First-principles data

1. Sc2Se (space group Pnma), (100) surface, 7.2 Å film: LDA (remark: doubtful: it includes the strain energy of another functional's geometry) surface energy 1.1 J/m2